DFT results

When the F-H pair (Fᵢ–Hᵢ) in low quartz (silica) is calculated with HSE (remark: F_i can rearrange into a lower defect), the pair binding energy (Fᵢ⁰ + Hᵢ⁺¹ ⇌ (Fᵢ–Hᵢ)⁺¹, > 0 is attractive) is 0.38 eV, the pair binding energy (Fᵢ⁻¹ + Hᵢ⁺¹ ⇌ (Fᵢ–Hᵢ)⁰, > 0 is attractive) is 2.32 eV and the pair binding energy (Fᵢ⁻¹ + Hᵢ⁻¹ ⇌ (Fᵢ–Hᵢ)⁻², > 0 is attractive) is -0.49 eV.
When the Al-Sr pair (Al_Hf–Sr_Hf) in monoclinic hafnium oxide is calculated with HSE, the pair binding energy (Fermi level in the middle of the gap, > 0 is attractive) is 0.20 eV and the pair binding energy (Fermi level at the conduction band minimum, > 0 is attractive) is 0.20 eV.
When the Ti-vacancy pair (Ti_Zr–Vac_O) in monoclinic zirconia (P2₁/c, no. 14) is calculated with HSE, the pair binding energy (Ti_Zr⁺¹ + Vac_O⁺² ⇌ (Ti_Zr–Vac_O)⁺³, > 0 is attractive) is 0.35 eV, the pair binding energy (Ti_Zr⁰ + Vac_O⁺² ⇌ (Ti_Zr–Vac_O)⁺², > 0 is attractive) is 0.51 eV, the pair binding energy (Ti_Zr⁰ + Vac_O⁺¹ ⇌ (Ti_Zr–Vac_O)⁺¹, > 0 is attractive) is 0.99 eV, the pair binding energy (Ti_Zr⁻¹ + Vac_O⁺¹ ⇌ (Ti_Zr–Vac_O)⁰, > 0 is attractive) is 0.53 eV and the pair binding energy (Ti_Zr⁻¹ + Vac_O⁰ ⇌ (Ti_Zr–Vac_O)⁻¹, > 0 is attractive) is 0.14 eV.
When the La-Zr pair (La_Al–Zr_Al) in corundum (alumina) is calculated with HSE (remark: some electrons of La_Al–Zr_Al(-2) may be the host's own), the pair binding energy (Fermi level at the conduction band minimum, > 0 is attractive) is 0.88 eV.
When the Al-H pair (Al_Si–Hᵢ) in 3C-silicon carbide (F4̄3m, no. 216) is calculated with HSE, the pair binding energy (Al_Si⁻¹ + Hᵢ⁺¹ ⇌ (Al_Si–Hᵢ)⁰, > 0 is attractive) is 1.20 eV.
When the Ge-Y pair (Ge_Al–Y_Al) in aluminum nitride is calculated with HSE, the pair binding energy (Ge_Al⁺¹ + Y_Al⁰ ⇌ (Ge_Al–Y_Al)⁺¹, > 0 is attractive) is 0.02 eV.